a short-circuited thin-film capacitor of (001)-oriented P4mm BaTiO3 contacted by the SrO planes of two SrRuO3(001) electrodes (17 cation planes thick, ending in TiO2, cubic perovskite SrRuO3 strained to fit the film, abrupt single-domain model, with Al in place of all the outermost cations at its top interface, polarized toward the top interface, reached by spontaneous reversal from the opposite polarity) was studied in r2SCAN+rVV10 (remark: not checked against measurements; sensitive to spin), where its out-of-plane electric field in the film (negative if it opposes the polarization) equals 0.0 MV/cm.
Within RPBE on r2SCAN+rVV10 geometries, a wurtzite Al0.67Sc0.33N(0001) capacitor with short-circuited Mo(110) electrodes (8-cation-layer monodomain film, minority cations ordered in zigzag chains, sharp interfaces, bcc Mo electrodes strained to the film lattice) (remark: not checked against measurements) is found to have an out-of-plane electric field in the film (negative if it opposes the polarization) of 2.0 MV/cm.
a shorted capacitor of wurtzite Al0.67Sc0.33N (0001) between Rh-ended RhAl(001) electrodes (8 cation planes thick, ordered alloy with zigzag chains of the rarer cation, CsCl-type RhAl strained to fit the film, abrupt single-domain model) was studied in RPBE on r2SCAN+rVV10 geometries (remark: not checked against measurements; the electrode is strained by up to 5.3%), where its out-of-plane electric field in the film (negative if it opposes the polarization) equals -5.0 MV/cm.
Within TASK on r2SCAN+rVV10 geometries, the Mo/o-Hf0.5Zr0.5O2/Mo stack in short circuit ((001)-oriented Pca2_1 film, (110)-oriented metal) (8 cation planes thick, ordered alloy, bcc Mo strained to fit the film, abrupt single-domain model, polarization counted from cubic fluorite, with 1/2 O removed and 1/2 F added for each outermost cation at its top interface, polarized toward the top interface) (remark: not checked against measurements) is found to have an out-of-plane electric field in the film (negative if it opposes the polarization) of -0.6 MV/cm.
Within PBEsol on r2SCAN+rVV10 geometries, a shorted capacitor of tetragonal (P4mm) BaTiO3 (001) between V(001) electrodes (16 cation planes thick, ending in TiO2 below and BaO above, bcc V strained to fit the film, abrupt single-domain model, polarized away from the top interface) (remark: not checked against measurements; the electrode is strained by up to 5.9%; carriers spilled into the film in r2SCAN+rVV10, so barriers and fields reflect a pinned band edge, not the interface) is found to have an out-of-plane electric field in the film (negative if it opposes the polarization) of 1.2 MV/cm.
the Ru/o-Hf0.5Zr0.5O2/Ru stack in short circuit ((111)-oriented Pca2_1 film, (0001)-oriented metal) (6 cation planes thick, ordered alloy, hcp Ru strained to fit the film, abrupt single-domain model, polarization counted from cubic fluorite, with Al in place of all the outermost cations and 1/2 O removed for each outermost cation at its top interface, polarized toward the top interface) was studied in r2SCAN+rVV10 (remark: not checked against measurements), where its out-of-plane electric field in the film (negative if it opposes the polarization) equals 0.1 MV/cm.
a short-circuited thin-film capacitor of (001)-oriented P4mm PbTiO3 contacted by the RuO2 planes of two SrRuO3(001) electrodes (PbO-terminated film of 25 cation planes, cubic perovskite SrRuO3 electrodes coherently strained to the film, sharp interfaces, monodomain) was studied in TASK on r2SCAN+rVV10 geometries (remark: not checked against measurements; carriers spilled into the film in r2SCAN+rVV10, so barriers and fields reflect a pinned band edge, not the interface), where its out-of-plane electric field in the film (negative if it opposes the polarization) equals -3.2 MV/cm.
Within r2SCAN+rVV10, a wurtzite Al0.75Sc0.25N(0001) film sandwiched between N-terminated TaN(111) electrodes under short-circuit conditions (film thickness 8 cation planes, less abundant cation ordered in zigzag chains, rock-salt-structured TaN strained in-plane to match the film, atomically sharp interfaces, single-domain state) (remark: not checked against measurements; an electrode reconstructed) is found to have an out-of-plane electric field in the film (negative if it opposes the polarization) of 2.7 MV/cm.
Within r2SCAN+rVV10, a shorted capacitor of wurtzite Zn0.67Mg0.33O (0001) between Ta-ended TaN(111) electrodes (8 cation planes thick, ordered alloy with zigzag chains of the rarer cation, rock-salt TaN strained to fit the film, single domain) (remark: not checked against measurements; an interface reacted; carriers spilled into the film in r2SCAN+rVV10, so barriers and fields reflect a pinned band edge, not the interface) is found to have an out-of-plane electric field in the film (negative if it opposes the polarization) of -2.6 MV/cm.
a wurtzite Al0.67Sc0.33N(0001) capacitor with short-circuited Al(111) electrodes (thickness 16 cation planes, cation-ordered alloy (zigzag chains of the less abundant cation), fcc-Al strained in plane to the ferroelectric, atomically sharp interfaces, monodomain) was studied in TASK on r2SCAN+rVV10 geometries (remark: not checked against measurements; an electrode reconstructed), where its out-of-plane electric field in the film (negative if it opposes the polarization) equals 0.7 MV/cm.
a shorted capacitor of polar (Pca21) ZrO2 (001) between Si-ended CoSi2(001) electrodes (8 cation planes thick, fluorite-type CoSi2 strained to fit the film, abrupt single-domain model, polarization counted from cubic fluorite) was studied in PBEsol on r2SCAN+rVV10 geometries (remark: not checked against measurements), where its out-of-plane electric field in the film (negative if it opposes the polarization) equals -0.1 MV/cm.
a wurtzite Al0.67Sc0.33N(0001) capacitor with short-circuited Pt(111) electrodes (8 cation planes thick, ordered alloy with zigzag chains of the rarer cation, fcc Pt strained to fit the film, abrupt single-domain model, with Mg in place of all the outermost cations at its top interface, polarized away from the top interface) was studied in PBEsol on r2SCAN+rVV10 geometries (remark: not checked against measurements), where its out-of-plane electric field in the film (negative if it opposes the polarization) equals 0.0 MV/cm.
a shorted capacitor of wurtzite Al0.67Sc0.33N (0001) between Co-ended CoAl(001) electrodes (8 cation planes thick, ordered alloy with zigzag chains of the rarer cation, CsCl-type CoAl strained to fit the film, abrupt single-domain model) was studied in LDA on r2SCAN+rVV10 geometries (remark: not checked against measurements; sensitive to spin; a band edge may be pinned at the Fermi level), where its out-of-plane electric field in the film (negative if it opposes the polarization) equals -6.0 MV/cm.
a wurtzite Al0.67Sc0.33N(0001) film sandwiched between Ti-terminated TiN(111) electrodes under short-circuit conditions (film thickness 10 cation planes, less abundant cation ordered in zigzag chains, rock-salt-structured TiN strained in-plane to match the film, atomically sharp interfaces, single-domain state) was studied in PBEsol on r2SCAN+rVV10 geometries (remark: not checked against measurements; the electrode is strained by up to 5.6%), where its out-of-plane electric field in the film (negative if it opposes the polarization) equals 4.3 MV/cm.
a short-circuited thin-film capacitor of (001)-oriented P4mm KNbO3 contacted by the LaO planes of two LaNiO3(001) electrodes (NbO2-terminated film of 17 cation planes, cubic perovskite LaNiO3 electrodes coherently strained to the film, sharp interfaces, monodomain) was studied in PBEsol on r2SCAN+rVV10 geometries (remark: not checked against measurements; sensitive to the k-mesh; carriers spilled into the film in r2SCAN+rVV10, so barriers and fields reflect a pinned band edge, not the interface; rough, as the potential in the film isn't linear), where its out-of-plane electric field in the film (negative if it opposes the polarization) equals -0.1 MV/cm.
Within RPBE on r2SCAN+rVV10 geometries, a short-circuited thin-film capacitor of (001)-oriented P4mm PbTiO3 contacted by the IrO2 planes of two SrIrO3(001) electrodes (PbO-terminated film of 17 cation planes, cubic perovskite SrIrO3 electrodes coherently strained to the film, sharp interfaces, monodomain) (remark: not checked against measurements; a band edge is near the Fermi level in r2SCAN+rVV10, so carriers may spill into the film) is found to have an out-of-plane electric field in the film (negative if it opposes the polarization) of -3.1 MV/cm.
a (0001) slab of AlN in the wurtzite structure between the SrO faces of shorted SrNbO3(001) electrodes (abrupt single-domain model, 8 cation planes across the film, cubic perovskite SrNbO3 lattice-matched to the film by strain) was studied in TASK on r2SCAN+rVV10 geometries (remark: not checked against measurements; the electrode is strained by up to 5.7%; an electrode reconstructed; sensitive to spin), where its out-of-plane electric field in the film (negative if it opposes the polarization) equals -20.2 MV/cm.
ferroelectric orthorhombic (Pca2_1) Hf0.5Zr0.5O2(111) sandwiched between short-circuited V(111) electrodes (single-domain ordered-alloy slab with 6 cation planes, bcc vanadium strained to fit it, atomically abrupt interfaces, polarization measured from the cubic fluorite structure) was studied in RPBE on r2SCAN+rVV10 geometries (remark: not checked against measurements; an electrode reconstructed), where its out-of-plane electric field in the film (negative if it opposes the polarization) equals 1.2 MV/cm.
Within LDA on r2SCAN+rVV10 geometries, the Nb/o-HfO2/Nb stack in short circuit ((001)-oriented Pca2_1 film, (110)-oriented metal) (8 cation layers thick, bcc Nb strained to match the film, single domain with abrupt interfaces, polarization relative to cubic fluorite) (remark: not checked against measurements) is found to have an out-of-plane electric field in the film (negative if it opposes the polarization) of 1.4 MV/cm.
Within TASK on r2SCAN+rVV10 geometries, a tetragonal P4mm KNbO3(001) ferroelectric capacitor with Ag(001) electrodes under short-circuit boundary conditions (17 cation planes thick, ending in NbO2, fcc Ag strained to fit the film, abrupt single-domain model, polarity named as it started) (remark: not checked against measurements; the film lost most of its polarization as it relaxed; sensitive to the k-mesh; carriers spilled into the film in r2SCAN+rVV10, so barriers and fields reflect a pinned band edge, not the interface; rough, as the potential in the film isn't linear) is found to have an out-of-plane electric field in the film (negative if it opposes the polarization) of 0.2 MV/cm.
Within PBEsol on r2SCAN+rVV10 geometries, a wurtzite ZnO(0001) capacitor with short-circuited Rh(111) electrodes (8 cation layers thick, fcc Rh strained to match the film, abrupt interfaces, single domain) (remark: not checked against measurements; carriers spilled into the film in r2SCAN+rVV10, so barriers and fields reflect a pinned band edge, not the interface) is found to have an out-of-plane electric field in the film (negative if it opposes the polarization) of 3.6 MV/cm.
a shorted capacitor of polar (Pca21) Hf0.5Zr0.5O2 (001) between TaN(110) electrodes (8 cation planes thick, ordered alloy, rock-salt TaN strained to fit the film, abrupt single-domain model, polarization counted from cubic fluorite) was studied in LDA on r2SCAN+rVV10 geometries (remark: not checked against measurements), where its out-of-plane electric field in the film (negative if it opposes the polarization) equals -3.5 MV/cm.
a wurtzite Zn0.67Mg0.33O(0001) film sandwiched between N-terminated TiN(111) electrodes under short-circuit conditions (film thickness 8 cation planes, less abundant cation ordered in zigzag chains, rock-salt-structured TiN strained in-plane to match the film, atomically sharp interfaces, single-domain state) was studied in PBEsol on r2SCAN+rVV10 geometries (remark: not checked against measurements; the electrode is strained by up to 6.1%; an electrode reconstructed; a band edge is near the Fermi level in r2SCAN+rVV10, so carriers may spill into the film), where its out-of-plane electric field in the film (negative if it opposes the polarization) equals 3.8 MV/cm.
a short-circuited NiSi2(001)/ZrO2(001)/NiSi2(001) capacitor with a ferroelectric Pca2_1 film and Si-terminated electrodes (idealized single-domain stack with sharp interfaces, film of 8 cation planes, its in-plane lattice imposed on NiSi2 (CaF2 prototype), polarization taken as the change from cubic fluorite) was studied in PBEsol in Quantum ESPRESSO on r2SCAN+rVV10 geometries (remark: not checked against measurements; the electrode is strained by up to 5.8%; an electrode reconstructed), where its out-of-plane electric field in the film (negative if it opposes the polarization) equals -0.4 MV/cm.